DFT results

crystal; space group; method; result
Ba3RhAg2; Pnma; r2SCAN; "Ba 5p orbital occupancy per atom 6.0; occupied Ba 5p band centre relative to EF -14.17 eV; Rh 4d orbital occupancy per atom 9.0; occupied Rh 4d band centre relative to EF -1.49 eV; Ag 4d orbital occupancy per atom 9.9; occupied Ag 4d band centre relative to EF -4.85 eV"
Ta6Ni16Ge7; Fm-3m; r2SCAN; "Ta 5d orbital occupancy per atom 4.0; occupied Ta 5d band centre relative to EF -2.98 eV; Ni 3d orbital occupancy per atom 8.9; occupied Ni 3d band centre relative to EF -2.45 eV; Ge 4s orbital occupancy per atom 1.3; occupied Ge 4s band centre relative to EF -10.55 eV"
PdRhZr; Cm; r2SCAN; "Zr 4d orbital occupancy per atom 2.8; occupied Zr 4d band centre relative to EF -2.95 eV; Rh 4d orbital occupancy per atom 8.3; occupied Rh 4d band centre relative to EF -2.57 eV; Pd 4d orbital occupancy per atom 9.2; occupied Pd 4d band centre relative to EF -3.49 eV"
ordered RhIn₀.₅Ga₀.₅; P4/mmm; r2SCAN; "Ga 4s orbital occupancy per atom 1.0; occupied Ga 4s band centre relative to EF -7.68 eV; Ga 4p orbital occupancy per atom 2.0; occupied Ga 4p band centre relative to EF -4.34 eV"